HSE06+D3 gives Si2H8N2 (P21/c) a CBM effective mass of 0.66 m_e. r²SCAN gives HfZrSi$_{4}$C$_{6}$ (Cm, No. 8) a CBM effective mass of 0.33 m_e. HSE gives Mg3Zn3S2Se4 (P3m1) (at 4 GPa) a CBM effective mass of 0.19 m_e. rVV10 gives C$_{12}$H$_{8}$N$_{2}$O$_{4}$ (P$\bar{1}$, No. 2) (at 1 GPa) a CBM effective mass of 0.92 m_e.